Calculated properties

the third transition state in the aqueous cleavage of the B-O bond of B(OH)2-OSi(OH)3 (a cluster model of borosilicate glass) by H3PO4 (4 further explicit waters, etchant at 1 mol/L, associative path; at this point: B-O breaks) was studied in B3LYP-D4/C-PCM, where its B-O distance (bond to the leaving group) equals 1.987 Å and its magnitude of the imaginary frequency equals 168 cm-1.
Within ωB97X-D3(BJ), an intermediate of the gas-phase ligand exchange Ti(CH3CH(CH3)O)4 + BH3 → TiH(CH3CH(CH3)O)3 + BH2OCH(CH3)2 (singlet, with both the old and the new bonds) is found to have a B-O distance (bond that the reaction forms) of 1.55 Å and a B-O Mayer bond order (bond that the reaction forms) of 0.60.